crystal & system & theory & result \\
\hline
I in place of one Ti atom 4.2 Å below the TiN(100) surface & - & rev-vdW-DF2 & height of I relative to the top atomic plane of the clean surface -3.78 angstrom; shift of I from its lattice site 0.47 angstrom; shortest I–N distance 2.33 angstrom; shortest I–Ti distance 2.63 angstrom; q_Bader(I) 0.45 e; max. host atom displacement 0.73 angstrom \\
Si/Ti-terminated TiSi(210) with one Ti atom 5.1 Å below the surface replaced by I & axes b < c < a & rev-vdW-DF2 & height of I relative to the top atomic plane of the clean surface -5.33 angstrom; shift of I from its lattice site 0.59 angstrom; shortest I–Si distance 2.44 angstrom; shortest I–Ti distance 2.79 angstrom; q_Bader(I) -0.55 e; max. host atom displacement 0.46 angstrom \\